We ran PBEsol ΔSCF on r²SCAN+rVV10 geometries on a surface Hf atom (bonded to 5 O, and to F of the adsorbate; 1.4 Å below the adsorbate-free surface's top heavy atom) beside intact adsorbed CHF3 on HfO2(001) (monoclinic, clean surface) (coverage 0.95 per nm²) (remark: its lab check passed, but had no case like this; the surface is metastable, as it has a lower form; a bond of the surface opens; less sure for a transition metal in a compound) and found that its ΔBE(Hf 4f7/2) vs. the substrate peak is 0.29 eV.
We ran HSE06 ΔSCF on r²SCAN geometries on a Ga atom (with a share of the trapped electrons; neighbours O at 1.86, 1.88 and 1.95 Å; nearest metal Ga at 2.60 Å; 1.54 Å from the defect) at an O vacancy (charge 0; the missing O was bonded to 1 In and 2 Ga; nearest metals Ga at 1.5 Å, Ga at 1.7 Å, In at 2.7 Å, Ga at 3.3 Å and Zn at 3.6 Å) in a-In–Ga–Zn–O with cation ratio In:Ga:Zn = 3:2:1 (remark: not checked against measurements; a learned potential made the glass) and found that its ΔBE(Ga 2p) relative to the Ga mean in the defect-free film is -0.72 eV.